Simulation summary

| Formula | Space group | System | Functional | Result | experiment |
|---|---|---|---|---|---|
| tetragonal K2Na2SSe | No. 99 | I_S defect, 1 out of 4 | HSE | calculated largest eigenvalue gap in the neighborhood of the Fermi level 2.742 eV; calculated occupied-unoccupied gap 0.000 eV | - |
| trigonal TlMnSbI6 | No. 149 | - | HSE06+SOC | calculated largest eigenvalue gap in the neighborhood of the Fermi level 2.474 eV; calculated occupied-unoccupied gap 2.474 eV; largest on-site spin moment 4.542 μ_B; maximum absolute site-resolved orbital moment m_orb 0.012 μ_B | - |
| α-As2Te3 | C2/m | Be substituting for Te (site 2 of 3), 1 in 18 | r2SCAN+D3(BJ) | calculated largest eigenvalue gap in the neighborhood of the Fermi level 0.395 eV; calculated occupied-unoccupied gap 0.395 eV | undoped As2Te3 (monoclinic, C2/m): band gap 1.0 eV (0 K) |
| orthorhombic MgCd2SeTe2 | No. 44 | - | HSE | calculated largest eigenvalue gap in the neighborhood of the Fermi level 1.808 eV; calculated occupied-unoccupied gap 1.808 eV | - |